Calculated properties

r2SCAN predicts that tantalum carbide (TaC) [Fm3̄m] (in tension along [100], other stresses relaxed) (remark: past the first instability in r2SCAN) has an energy relative to the unstrained structure at 5% tensile strain of 51.6 meV per atom. BEEF-vdW on rev-vdW-DF2 geometries gives an ordered monolayer of the phosphonic acid C4H11O3P (R-PO(OH)2 → RPO3H* + ½ H2, R = butyl) on bare Pt(111) (3.75 molecules per nm², 1 per cell) (remark: this kind of calculation missed its lab check; such changes were mostly too negative) a ΔWF upon coating of -1.62 eV. DD-r²SCAN gives N on O's site in HfZrO4 [Pc] (on the O site with 2 Hf + 1 Zr neighbours at a mean 2.11 Å, net spin 1 μB at charge +2 and 0 μB at charge +1, in a metastable form at charge +1) (remark: such values missed their lab check) an emission bandwidth at 0 K for electron capture by a center of charge +2 of 0.56 eV. r2SCAN predicts that tetragonal (P42/nmc) Hf0.5Zr0.5O2 with Ba on 6.25% of the cation sites and compensating vacancies on 3.12% of the O sites (clamped to the polar phase's (001) plane at +2% biaxial strain, in its own lowest orientation, one quasi-random Hf15Zr15Ba2O62 cell) (remark: the same calculation in r2SCAN+rVV10 missed its lab check; the tetragonal cell is distorted, and is tetragonal only on average) has an energy relative to the polar orthorhombic Pca2_1 film of 2.9 meV per formula unit. r²SCAN+rVV10 predicts that one Pt atom on free-standing pristine monolayer 1H-WSe2, at 6% biaxial tension (where it lands) (remark: this method missed its lab check) has a normal distance to the central plane of the 2D layer of 0.96 angstrom. LAK on r²SCAN geometries predicts that an O atom (bonded to 3 In and 1 Ga; 2.48 Å from the defect) at interstitial H (charge -1; as H on metal; nearest metals Ga at 1.5 Å, In at 2.0 Å, In at 2.8 Å, Ga at 3.1 Å and In at 3.5 Å) in amorphous In-Ga oxide (In:Ga = 1:1) (remark: such values missed their lab check; a learned potential made the glass; usually not the lowest form at this charge) has a ¹⁷O NMR quadrupolar coupling parameter C_Q of -2.46 MHz. r²SCAN-D4//ωB97X-D3(BJ) predicts that the Al(CH₃)₂F···HF precursor complex on the gas-phase protolysis pathway to Al(CH₃)F₂ + CH₄ (singlet) (remark: not checked against measurements) has a H(298 K) − ΣH(free reactants, 298 K) of -53.9 kJ/mol. r²SCAN-D4//ωB97X-D3(BJ) predicts that the reactant complex of the gas-phase protolysis Sc(NH2)Cl2 + NH3 → Sc(NH2)2Cl + HCl (singlet) (remark: not checked against measurements) has a H(298 K) − ΣH(free reactants, 298 K) of -132.7 kJ/mol. transition-state theory on rev-vdW-DF2//r²SCAN+rVV10 gives the reaction PH3(g) → PH2* + H* (dissociative adsorption) at two atoms of one trimer (bare As and bare As) on clean InAs(111)B-(2×2) surface (1.92 nm² cell) (remark: r2SCAN+rVV10 missed its lab check on barriers) a lg(r/s⁻¹) per free surface site, gas → TS, 1 Torr, 400 °C of -10.0, a lg(r/s⁻¹) per free surface site, gas → TS, 1 Torr, 550 °C of -7.4, a lg(r/s⁻¹) per free surface site, gas → TS, 1 Torr, 700 °C of -5.7, a log₁₀ of the first-order rate constant for reaction from the adsorbed state, in s⁻¹, at 400 °C of -2.7 and a log₁₀ of the first-order rate constant for reaction from the adsorbed state, in s⁻¹, at 550 °C of 0.1. r²SCAN on HSE06 geometries predicts that a boron–boron defect pair (B_Al–B_Al) in 2H-aluminum nitride (charge -1, spin 1/2, about C1 symmetry, nucleus: Al with 4 N at 1.88 to 2.01 Å, 3.18 Å from the atom with the most spin) (remark: this charge is never the stable one) has a quadrupole coupling constant C_Q(²⁷Al) of 7.96 MHz and a spin density integrated over the atom's Voronoi cell of 0.022 electrons. a mean-field microkinetic model on RPBE//rev-vdW-DF2 (worse than guessing on published processes) gives three-reactant thermal ALD of tungsten on the W(110) facet, with a W(C₆H₆)₂ dose, then an O₂ dose, then a H₂ dose (doses: 10 Pa for 2 s then 100 Pa for 10 s then 100 Pa for 10 s, with 5 s purges) (remark: this model missed its lab check; the model has no sink for the precursor's carbon, so any that stays limits growth; saturation is unsure, as dense layers rebuild the surface; no growth of W; that may be false, as this functional puts deposition too far uphill) a net W loading per cycle at T = 400 °C of 0.013 atoms/nm². r²SCAN+rVV10//rev-vdW-DF2 gives the reaction HCOOH* → HCO* + OH* on Ir(111) precovered with 1.9 (EtCp) per nm² (1.61 nm² cell) (remark: the same calculation in rev-vdW-DF2 missed its lab check on clean surfaces' barriers; it binds differently on the clean surface; the clean surface's cell may differ in width) a transition-state destabilisation relative to the clean surface, both energies referenced to the gas (positive = less stable) of 0.06 eV. optB86b-vdW on r²SCAN geometries predicts that In solute in zirconium carbide (ZrC) [Fm3̄m] (rich limits set by the pure elements or spontaneous vacancies, ignoring other compounds) (remark: not checked against measurements) has an equilibrium interstitial diffusion activation energy Q in the Zr-rich limit, measured from its lowest-energy site of 7.33 eV and an equilibrium interstitial diffusion activation energy Q in the C-rich limit, measured from its lowest-energy site of 7.60 eV. PBEsol predicts that interstitial bromine diffusion in rutile tin dioxide [P4₂/mnm] (path: the lowest for long-range travel along one line, charge +1) (remark: not checked against measurements) has a migration energy ΔE_m of 0.15 eV. rev-vdW-DF2 gives the reaction Co(acac)2* + H* → Co(acac)* + Hacac* on Si-terminated CoSi2(111) precovered with 8.1 H per nm² (1.49 nm² cell, Hacac: acetylacetone (enol), acac: acetylacetonate) (remark: the layer has a lower arrangement that the search missed; the barrier may be too high, as the path starts above the reactants' lowest state; DFT didn't follow the whole path) a d(Co–O) at the transition state for the bond being cleaved of 1.99 angstrom, an O-H bond length in the transition state (forming bond) of 1.28 angstrom, a ν‡ (magnitude of the imaginary frequency, fixed slab) of 942 cm^-1, a net atomic Bader charges summed over the adsorbate in the transition state of -1.28 e and a ZPE difference between transition state and initial state of -0.07 eV. r²SCAN+rVV10 gives a freestanding (001)-oriented antipolar Pbca Hf₀.₅Zr₀.₅O₂ thin film with a thickness of 6 cation layers (indexed on a 10.0 × 5.2 × 5.1 Å cell, Hf and Zr in alternate planes, bare, doped with 1 Sr for Hf and 1 O vacancy per 53 Å² cell, dopants in the second cation layer) (remark: this method missed its lab check; includes a lasting rearrangement of the host; the doped film is only metastable with the dopants in the middle; includes a rearrangement of a face with the dopants in the middle) a Sr segregation energy relative to the central layer of the film, negative for favorable segregation of -1.262 eV per Sr. DD-r²SCAN predicts that an oxygen–titanium defect pair (O_C–Ti_Si) in 4H-silicon carbide [P6₃mc] (in its lowest form at each charge) (remark: the spin is unsure; not checked against measurements) has an algebraically smallest eigenvalue of P_ij, the elastic dipole tensor, in the 0 charge state (positive if the crystal expands) of 0.3 eV, a middle principal value of the elastic dipole tensor P_ij at q = 0 (positive = expands the crystal) of 2.2 eV and a largest principal value of the elastic dipole tensor in charge state 0 (positive for lattice expansion) of 23.7 eV. LAK on r²SCAN geometries predicts that an O atom (bonded to 3 In and 1 Zn; 3.93 Å from the defect) at an O vacancy with one H 2.3 Å away (charge -1; as H on metal; the missing O was bonded to 1 In and 2 Zn; the metals nearest to the vacant site are Zn at 1.5 Å, Zn at 1.6 Å, In at 1.8 Å, In at 3.0 Å and In at 3.7 Å) in non-crystalline In-Zn oxide of metal composition In:Zn = 5:1 (remark: such values missed their lab check; a learned potential made the glass; it may ionize in a larger cell; metals trap two of the electrons, and in HSE06 such forms are almost never as stable as charge +1) has a ¹⁷O NMR quadrupolar coupling parameter C_Q of 3.24 MHz. rev-vdW-DF2 on r²SCAN+rVV10 geometries gives the reaction Al-O + HF → Al-F + H-O of one molecule with one Al-O bond in MgAl₂O₄ (amorphous) (at the bond with the lowest transition state found) (remark: barely checked against measurements; a learned potential made the glass; probably about 0.2 eV too low, to judge by coupled cluster on molecules; the search is unsure in glasses with a metal; the molecule may have easier ways to react; the attacked bond doesn't fully break; a higher saddle may lie on the way; includes the molecule's move from another atom, where it may react more easily) an activation energy relative to the molecule's lowest-energy state next to the bond of 0.13 eV. r2SCAN gives an O vacancy holding one H (charge -1; with two electrons trapped on metals) in amorphous In-Ga-Zn oxide (In:Ga:Zn = 5:1:3) (remark: not checked against measurements; a learned potential made the glass; with the core hole its sign may differ; most sites may ionize in a larger cell; most sites are probably less stable than at charge +1) a 1σ spread of the initial-state O 1s core-level shift over 18 defect sites, each averaged over all O within 4 Å of the defect, referenced to the same atoms without the defect of 0.08 eV. r²SCAN on HSE06 geometries predicts that hafnium-site magnesium (Mg_Hf) in polar orthorhombic hafnium oxide [Pca2₁] (charge -1, spin 1/2, about C1 symmetry, nucleus: O with 3 Hf at 2.02 to 2.21 Å, 2.6 Å from the atom with the most spin) (remark: this charge is never the stable one; the electron may be partly the host's own; in a test radical the isotropic part was over 25% off the all-electron value) has an a_iso(¹⁷O) of -16.4 MHz and an electron–nuclear dipolar coupling constant T for ¹⁷O (A∥ = A_iso + 2T) of -14.6 MHz. HSE06 predicts that an oxygen–tellurium defect pair (O_As–Te_As) in zincblende gallium arsenide [F4̄3m] (charge +1, spin 1/2, about C1 symmetry, nucleus: O with 3 Ga at 1.97 to 2.02 Å, part of the defect, 3.04 Å from the atom with the most spin) (remark: this charge is never the stable one) has a PAW-sphere p spin population of the atom of 0.024 electrons. HISS predicts that oxygen-site chlorine (Cl_O) in C-type yttrium oxide (net spin 0 μB at charge +1 and 1 μB at charge 0) (remark: the host also self-traps holes; such values missed their lab check) has a vertical optical emission energy, defect to valence band, charge 0 before capture of 4.19 eV. rev-vdW-DF2//r²SCAN+rVV10 gives GaN(10-10), with one F on each top Ga and one H on each top N, after adsorbing 8.1 HF per nm² (0.99 nm² cell) (remark: a rebuilt layer, which a real surface needn't reach) an E_vac(modified) − E_vac(unmodified), each relative to the potential deep in the slab of 0.47 eV. r²SCAN-D4//ωB97X-D3(BJ) predicts that the gas-phase dissociation Si(OMe)3(dmp) → Si(OMe)3 + dmp (dmp: 3-dimethylaminopropyl) (remark: not checked against measurements) has a ΔE_diss(0 K) of 3.65 eV. PW6B95-D3(BJ)//ωB97X-D3(BJ) predicts that the gas-phase ligand exchange Zr(N(CH₃)₂)4 + Al(CH₃)₃ → Zr(N(CH₃)₂)3(CH₃) + Al(N(CH₃)₂)(CH₃)₂ (remark: not checked against measurements) has an enthalpy change of the reaction at 298 K of 4.3 kJ/mol. LC-ωPBE-D3(BJ)/SMD//B3LYP-D4 gives the Si(NH₂)₃-NH₂ + HF reaction in water (Si–N bond breaking, silicon nitride cluster model) (2 further explicit waters, etchant at 1 mol/L, associative path) (remark: this method missed its lab check; the change with temperature is unreliable; ωB97M-V's Si-N barriers are far below those from measured etch rates) a log10 of the reaction rate per bond in 1/s from the Eyring equation at 80 °C with 1 M etchant of 10.0. ωB97M-V/SMD//B3LYP-D4 predicts that the third intermediate in the aqueous cleavage of the Si-O bond of Si(NH2)3-OSiH3 (a cluster model of silicon oxynitride) by F⁻ with NH4⁺ (3 further explicit waters, etchant at 1 mol/L, its parts already together, associative path; at this point: adduct) has a Si–O(leaving group) Wiberg bond index of 0.57, an intrinsic atomic orbital partial charge on the central silicon atom of 1.79 e, an IAO charge q(O) of the leaving atom of -1.04 e and a Wiberg bond order (WBO) of the new silicon–fluorine bond of 0.47. PBEsol on HSE06 geometries gives an O vacancy with added N (charge +5; 0.4 Å into the amorphous In2O3 from the interface; nearest its centre are N at 0.0 Å, O at 1.2 Å and O at 1.3 Å) in a stack of all-amorphous HfO₂-on-In₂O₃ stack (remark: atoms' shifts narrowly missed their lab check; one small model of the interface; includes a wider rearrangement of the stack; an unsure alignment; atoms move off their sites; the passivant doesn't stay bonded at the defect; a lower structure may be missing) an initial-state O 1s binding energy shift due to the defect, for a single atom 1.2 Å from the defect centre of 3.74 eV, an initial-state O 1s binding energy shift due to the defect, for a single atom 1.3 Å from the defect centre of 3.44 eV, an initial-state O 1s binding energy shift due to the defect, for a single atom 2.8 Å from the defect centre of 0.50 eV, an initial-state In 3d binding energy shift due to the defect, for a single atom 2.9 Å from the defect centre of 0.44 eV, an initial-state O 1s binding energy shift due to the defect, for a single atom 2.9 Å from the defect centre of 0.53 eV and an initial-state O 1s binding energy shift due to the defect, for a single atom 3.0 Å from the defect centre of 0.37 eV. r²SCAN+rVV10 predicts that a top Li atom (originally bonded to 5 F) carrying 1 tfac (the surface has 1 F fewer; tfac = trifluoroacetylacetonate) on LiF(100) (1.18 nm² cell) has an atoms-in-molecules (AIM) Bader charge of Li of 0.92 e, a summed ligand Bader charge of -0.93 e, a Δz(Li), outward positive of 0.08 angstrom, a minimum Li-surface bond length of 1.92 angstrom and a number of surface bonds retained by the Li atom of 4. r²SCAN+rVV10 predicts that the reaction N-H* + Cu(hfac)(vtms) → N-Cu(vtms)* + Hhfac (first ligand exchange; vtms = vinyltrimethylsilane) on β-Si3N4(0001) with 6.0 NH2 and 6.0 NH per nm² (1.50 nm² cell) has a newly formed Cu–N bond distance in the final state of 1.81 angstrom. r²SCAN-D4//ωB97X-D3(BJ) gives the gas-phase H/Cl exchange between tungstenocene dihydride and SiCl₄, forming Cp2WHCl and SiHCl₃ (remark: not checked against measurements) a H(TS) − H(separated reactants) at 298 K on the singlet (S = 0) surface of 144.2 kJ/mol.